| crystal | space group | system | theory | ⁶⁹Ga nuclear quadrupole coupling eQV_zz/h [MHz] | net unpaired spin inside the atomic Voronoi polyhedron [electrons] |
|---|---|---|---|---|---|
| wurtzite GaN | P63mc | Zn on Ga's site next to Zn on Ga's site, charge -1, spin 1/2, about Cs symmetry, nucleus: Ga with 4 N at 1.92 to 1.95 Å, 3.7 Å from the atom with the most spin, mean of 2 alike | PBEsol on HSE06 geometries | -6.71 | -0.001 |